Q: What does hybrid DFT (HSE06) give for a defect pair of a C vacancy and substitutional Ti on the Si site in 4H-CSi [P6$_3$mc] (4H polytype, charge -1, spin 1/2, on the hexagonal site of C and the quasi-cubic site of Si, about Cs symmetry, nucleus: Si with 4 C at 1.88 to 1.89 Å, 5.18 Å from the atom with the most spin, mean of 2 alike)?
A: The site spin magnetisation (Voronoi-cell integration) is 0.018 electrons, the net s-electron spin within the atom's projector augmented-wave sphere is 0.003 electrons, the p-projected spin magnetization within the atom's PAW sphere is 0.008 electrons and the d-orbital spin population in the atom's PAW sphere is 0.002 electrons.

Q: What does LAK on r²SCAN geometries give for an O atom (neighbours Ga at 1.84 Å (which has 5 O), Zn at 1.89 Å (4 O), Zn at 1.90 Å (3 O); 2.58 Å from the defect) at an O vacancy holding two H (charge +1; as two H on metals; the missing O was bonded to 2 Ga and 2 Zn; nearest metals Ga at 2.0 Å, Zn at 2.0 Å, Zn at 2.3 Å, Ga at 2.4 Å and Ga at 3.3 Å) in amorphous GaZnO_x (Ga/Zn = 5/1) (remark: a learned potential made the glass; this form is never the stable one in HSE06)?
A: The isotropic hyperfine interaction constant of the ¹⁷O nucleus is -28.8 MHz, the principal value of A(¹⁷O) with the smallest magnitude is -13.2 MHz, the oxygen-17 principal hyperfine parameter A of intermediate magnitude is -13.9 MHz and the largest-magnitude principal component of the oxygen-17 hyperfine interaction is -59.2 MHz.